When an O atom (neighbours Zn at 1.95 Å (which has 4 O), In at 2.15 Å (6 O), In at 2.22 Å (4 O), In at 2.23 Å (6 O); 3.39 Å from the defect) at an O vacancy (charge +1; the missing O was bonded to 4 In; nearest metals In at 2.0 Å, In at 2.3 Å, In at 2.4 Å, In at 2.8 Å and Zn at 3.7 Å) in non-crystalline In-Zn oxide of metal composition In:Zn = 2:1 is calculated with r2SCAN (remark: a learned potential made the glass; the structure isn't a minimum in HSE06; it may ionize in a larger cell; this form is never the stable one in HSE06), the net s spin on the atom (in its PAW sphere) is 0.003 electrons and the net p spin on the atom (in its PAW sphere) is 0.037 electrons.

When an In atom (neighbours O at 2.13, 2.15, 2.16, 2.19, 2.20 and 2.26 Å; nearest metal Zn at 2.90 Å; 5.13 Å from the defect) at an O vacancy holding one H (charge 0; as H on metal; the missing O was bonded to 1 In and 2 Ga; nearest metals In at 1.5 Å, Ga at 1.8 Å, Zn at 2.3 Å, Ga at 2.8 Å and Zn at 3.7 Å) in amorphous In-Ga-Zn-O (In:Ga:Zn = 1:2:1) is calculated with LAK on r²SCAN geometries (remark: a learned potential made the glass; this form is never the stable one in HSE06), the net s spin on the atom (in its PAW sphere) is 0.002 electrons, the net p spin on the atom (in its PAW sphere) is 0.002 electrons and the net d spin on the atom (in its PAW sphere) is 0.001 electrons.

We ran LAK on r²SCAN geometries on an O atom (neighbours Ga at 1.84 Å (which has 4 O), Zn at 2.00 Å (4 O), In at 2.09 Å (4 O); 2.84 Å from the defect) at an O vacancy (charge +1; the missing O was bonded to 2 In and 1 Ga; nearest metals In at 1.7 Å, Ga at 1.9 Å, In at 2.3 Å, Ga at 3.7 Å and Ga at 3.7 Å) in amorphous InGaZnO4 (remark: a learned potential made the glass; this form is never the stable one in HSE06) and found that its net s spin on the atom (in its PAW sphere) is 0.002 electrons and its net p spin on the atom (in its PAW sphere) is 0.045 electrons.

We ran HSE06 on r²SCAN geometries on a Zn atom (neighbours O at 1.93, 1.94 and 2.23 Å; nearest metal Zn at 2.61 Å; 1.74 Å from the defect) with the most spin in its sphere at an O vacancy (charge +1; the missing O was bonded to 1 In, 1 Ga and 2 Zn; nearest metals Zn at 1.7 Å, Zn at 2.0 Å, In at 2.3 Å, Ga at 2.9 Å and Ga at 3.7 Å) in amorphous In-Ga-Zn-O (In:Ga:Zn = 1:1:2) (remark: a learned potential made the glass; this form is never the stable one in HSE06) and found that its net s spin on the atom (in its PAW sphere) is 0.084 electrons, its net p spin on the atom (in its PAW sphere) is 0.066 electrons and its net d spin on the atom (in its PAW sphere) is 0.005 electrons.